Calculated properties

Task: estimate the DFT (PBEsol) result for CdLiSn (space group P63/mmc).
Answer: lattice parameter a 4.825 Å, c-axis lattice parameter 6.491 Å, crystal density 6.043 g/cm³, mean nearest-neighbor separation 2.932 Å and shortest interatomic distance 2.785 Å